Calculated properties

Pb<sub>2</sub>C (Imma) by DFT-LDA → DOS within ~0.2 eV of E<sub>F</sub> 0.411 states/eV per atom
rock-salt HgS, under 6 GPa by r2SCAN meta-GGA → DOS within ~0.2 eV of E<sub>F</sub> 0.414 states/eV per atom, average Fermi velocity 5.619 10⁵ m/s
WS<sub>3</sub> (Pm-3m) by GFN1-xTB (tight binding) → DOS within ~0.2 eV of E<sub>F</sub> 0.407 states/eV per atom, average Fermi velocity 2.754 10⁵ m/s
rock-salt TiN by AM05 → DOS within ~0.2 eV of E<sub>F</sub> 0.401 states/eV per atom, average Fermi velocity 7.363 10⁵ m/s
Zn<sub>3</sub>Sb<sub>2</sub> (Pn-3m), under 1.5 GPa by WC (remark: doubtful) → DOS within ~0.2 eV of E<sub>F</sub> 0.288 states/eV per atom
rock-salt InN (Fm-3m) by optB88-vdW (remark: doubtful) → DOS within ~0.2 eV of E<sub>F</sub> 0.030 states/eV per atom
Tl<sub>2</sub>PBr (P4/mmm), fixed Sc<sub>2</sub>PBr cell by GGA-PBEsol → DOS within ~0.2 eV of E<sub>F</sub> 0.333 states/eV per atom, average Fermi velocity 7.808 10⁵ m/s
Ti<sub>2</sub>AgCu (P4mm) by revTPSS → DOS within ~0.2 eV of E<sub>F</sub> 0.579 states/eV per atom, average Fermi velocity 3.720 10⁵ m/s
TiVGe4 (F222), +3% uniaxial strain along [010] by GGA-PBEsol → DOS within ~0.2 eV of E<sub>F</sub> 0.473 states/eV per atom, strain energy E<sub>s</sub> 9.356 meV per atom, stress along the uniaxial loading direction (positive for tension) 6.461 GPa
Ta<sub>2</sub>Nb<sub>3</sub>C<sub>5</sub> (Immm), fixed Ta<sub>2</sub>Nb<sub>3</sub>N<sub>5</sub> cell by LAK (remark: doubtful) → DOS within ~0.2 eV of E<sub>F</sub> 0.303 states/eV per atom
CaMg<sub>3</sub> (I4/mmm), fixed CaAg<sub>3</sub> cell by r2SCAN meta-GGA → DOS within ~0.2 eV of E<sub>F</sub> 0.592 states/eV per atom, average Fermi velocity 5.928 10⁵ m/s
Ta<sub>2</sub>S<sub>5</sub> (I4/mmm) by r2SCAN meta-GGA → DOS within ~0.2 eV of E<sub>F</sub> 0.411 states/eV per atom, E − E(C2/m) 196.0 meV per atom